With LAK on r2SCAN geometries, we obtain for a Ga atom (with a share of the trapped electrons; neighbours O at 1.87, 1.90 and 1.93 Å; nearest metal Zn at 2.43 Å; 4.28 Å from the defect) at an O vacancy holding one H (charge -1; as H on metal; the missing O was bonded to 1 Ga and 3 Zn; nearest metals Zn at 1.7 Å, Zn at 1.9 Å, Ga at 2.2 Å, Zn at 2.6 Å and Ga at 3.2 Å) in non-crystalline Ga-Zn oxide of metal composition Ga:Zn = 1:1 (remark: such values missed their lab check; a learned potential made the glass; metals trap two of the electrons) a gallium-71 quadrupolar coupling C_Q of -24.1 MHz and a quadrupolar asymmetry parameter η<sub>Q</sub> of 0.46.

Calculations on a free-standing 1.3 nm thick (0001) film of TaN in P-6m2 (9 atomic layers, both faces Ta-terminated, with 6.7 O atoms/nm² adsorbed in an ordered layer on the top face, 300 K, current along [11-20]) with PBEsol + non-self-consistent spin-orbit coupling on rescaled r2SCAN geometries (remark: not checked against measurements; a slightly lower magnetic state may exist; for the clean film: functionals differ widely on its moments) yield a ballistic conductance ratio G/G<sub>clean</sub> (same crystallographic direction) of 0.909.

Calculations on a Mo atom (bonded to 8 C, and to 4 W of the surface) of intact adsorbed Mo(C6H6)2 on uncovered (110) face of tungsten (surface concentration Γ = 0.88 nm⁻²) with PBEsol ΔSCF on r2SCAN+rVV10 geometries (remark: not checked against measurements; partly dissociated, with a bond stretched by over 18%; less sure for a transition metal in a compound) yield a Mo 3d5/2 BE shift from Mo with 12 bonded C neighbors in Mo(C<sub>6</sub>H<sub>6</sub>)<sub>2</sub> vapor (WF of the adsorbate-free surface added) of 0.15 eV.

With PBEsol, we obtain for the band of the O-H stretch of OH bonded to Hf and Zr (one mode per cell) at the reacting site after the step O-H* + ZrCl4 → O-ZrCl3* + HCl on hydroxylated m-HfO<sub>2</sub>(-111) with 2.3 terminal and 2.3 bridging OH groups per nm² (cell area 1.3 nm²) (remark: the product may have lower forms) an average interatomic distance in the bonds that stretch of 0.975 Å.

With r2SCAN+rVV10, we obtain for a surface O atom (bonded to Zr, and to Si of the adsorbate; 0.7 Å above the adsorbate-free surface's top heavy atom) beside the adsorbed product of the step SiCl3* → SiCl2* + Cl* (earlier: Si2Cl6 dissociates at its bond to SiCl3; SiCl3 = trichlorosilyl) on ZrO<sub>2</sub>(-111) (monoclinic, clean surface) (surface concentration Γ = 0.75 nm⁻²) (remark: the product may have lower forms) an O-Zr bond distance of 2.06 Å and a distance from surface O to the bonded Si atom of the adsorbate of 1.59 Å.

With B2GP-PLYP-D3(BJ)//ωB97X-D3(BJ), we obtain for the gas-phase dissociation GeMe3(NiPr2) → GeMe2(NiPr2) + CH3 (remark: not checked against measurements) a bond dissociation energy D_0 of 3.21 eV.

Calculations on gaseous GaMe3(SMe2) (name: (dimethyl sulfide)trimethylgallium) with G0W0@ωB97X-D3(BJ)//ωB97X-D3(BJ) (remark: not checked against measurements) yield a binding energy of the occupied level numbered 2 from the HOMO, degenerate sets counted once of 9.7 eV, a binding energy of the occupied level numbered 3 from the HOMO, degenerate sets counted once of 11.9 eV, a binding energy of the occupied level numbered 4 from the HOMO, degenerate sets counted once of 13.0 eV, a binding energy of the occupied level numbered 5 from the HOMO, degenerate sets counted once of 13.4 eV, a binding energy of the occupied level numbered 6 from the HOMO, degenerate sets counted once of 13.6 eV and a binding energy of the occupied level numbered 7 from the HOMO, degenerate sets counted once of 15.1 eV.

Calculations on the reaction Nb-O + HF → Nb-F + H-O of one molecule with one Nb-O bond in Nb<sub>2</sub>O<sub>5</sub> with an amorphous structure (single typical site: bond length 2 Å, Nb under attack with 6 O neighbors, departing O with 2 Nb neighbors and a bond angle of 163°) with r2SCAN+rVV10 (remark: this method missed its lab check on reaction energies; a learned potential made the glass; other bonds change too; the search is unsure in glasses with a metal; the attacked bond doesn't fully break) yield a ΔE<sub>r</sub> with respect to the isolated gas molecule and the empty glass host (exothermic if < 0) of -0.88 eV.

Calculations on thermal ALD of Rh on Rh(211) from Rh(cod)Cp, then O2, then H2 (doses: 10 Pa for 2 s then 100 Pa for 10 s then 100 Pa for 10 s, with 5 s purges, cod: 1,5-cyclooctadiene) with a mean-field microkinetic model on r2SCAN+rVV10//rev-vdW-DF2 (worse than guessing on published processes) (remark: this model missed its lab check; every site acts as a step edge in the model; the precursor already loosens a ligand as it lands; the model has no sink for the precursor's carbon, so any that stays limits growth; saturation is unsure, as dense layers rebuild the surface; the slab's lower magnetic state isn't used) yield a minimum temperature of the ALD window, scanned from 50 to 400 °C of 175 °C.

Calculations on a surface O atom (bonded to Ti; accepting an H bond from N, accepting an H bond from O; 0.3 Å below the adsorbate-free surface's top heavy atom) beside reacted Zr(NMe2)4 (turned into C8H26N4Zr (with H2 from the slab, on O)) on hydroxylated anatase TiO2(001), with 4.7 terminal OH per nm² (coverage 0.78 per nm²) with PBEsol ΔSCF on r2SCAN+rVV10 geometries (remark: its lab check passed, but had no case like this; the real surface's full reconstruction is left out; other products may be lower) yield a BE(O 1s) relative to E<sub>vac</sub> of the surface prior to adsorption (single-line experimental calibration) of 535.14 eV and an O 1s relative binding energy (substrate line set to zero) of -0.55 eV.

With PBEsol on r2SCAN+rVV10 geometries, we obtain for free-standing α-Ga<sub>2</sub>O<sub>3</sub> in the corundum structure (R-3c, (10-10) slab, thickness = 10 cation layers) (indexed in a 5.0 × 5.0 × 13.4 Å basis, double-sided H<sub>2</sub>O adsorption, 7 per side per 67 Å² cell) (remark: not checked against measurements; some molecules are loosely bound and turn easily; sensitive to the arrangement of H) an absolute difference in E<sub>vac</sub> between the top and bottom surfaces of 0.78 eV.

With PBEsol, we obtain for wz-BeO with a cation-site Zn concentration of 33.3% (cell relaxed to zero stress, single Be<sub>32</sub>Zn<sub>16</sub>O<sub>48</sub> SQS, all units switched together via the layered hexagonal phase) (remark: not checked against measurements) a polarization switching barrier of 255.3 meV per formula unit and a ΔE between final and initial polarization states, E<sub>final</sub> − E<sub>initial</sub>, with dopants kept on their original sites of 0.9 meV per formula unit.

Calculations on a substitutional H impurity at a lattice site 1.4 Å beneath the (100) surface of Mo (side-of-vacancy site for H, vacancy formation energy included) with rev-vdW-DF2 (remark: this method missed its lab check on pure metals; metastable, as a structure with a displaced host atom lies over 1 eV lower) yield an energy to substitute H for Mo, with H from ½ H<sub>2</sub>(g) and Mo returned to Mo(s) of 1.32 eV and a seg. energy (ref. like site at depth 4.6 Å, negative favors this site) of -1.59 eV.

With PBEsol on r2SCAN geometries, we obtain for vacancy-mediated Na diffusion in RuTi in Pm-3m, no. 221 (substitutional on the Ru site, paired with V_Ru) (remark: the same calculation in r2SCAN missed its lab check; an upper bound) an activation energy of diffusion at a fixed vacancy concentration of 3.92 eV.

With r2SCAN, we obtain for hydrogen interstitial (H_i) in amorphous InGaZnO<sub>4</sub> (E<sub>F</sub> at the CBM, referenced to ½H<sub>2</sub>) (remark: a learned potential made the glass; the activation energy is too high, to judge by measurements) a standard deviation across samples of the minimum formation energy plus long-range diffusion barrier, charge +1 of 0.12 eV.

Calculations on Nb_4 on clean GaAs(110) (lowest-energy 3D or upright configuration) with r2SCAN+rVV10 yield a shortest Nb-Nb internuclear distance in the cluster of 2.46 Å, a d<sub>min</sub> to surface As of 2.59 Å, a Σq_Bader over the cluster atoms of 2.50 e, a Hirshfeld net spin population N↑ − N↓ of the cluster of 1.6 Bohr magnetons and a binding energy of the cluster to the surface, relative to the free cluster in the same frozen geometry (positive if bound) of 9.97 eV.